According to r2SCAN+rVV10, a free-standing (-111) film of 6 cation layers cut from monoclinic (P21/c) ZrO2 (bare, doped with 1 Al for Zr and 1 F for O per 44 Å² cell, dopants in the middle layers) (remark: not checked against measurements) has a solution energy per Al, taking up corundum and HF and giving off monoclinic ZrO₂ and H₂O of 0.466 eV per Al and a size of the change in the vacuum-level discontinuity caused by doping of 0.04 eV.